crystal, functional, remark, bond dissociation enthalpy at 298 K [kJ/mol]
the gas-phase reaction SeMeI → SeMe + I, ωB97M(2)//PBE0-D3(BJ), spin-orbit coupling is treated only roughly, 173.5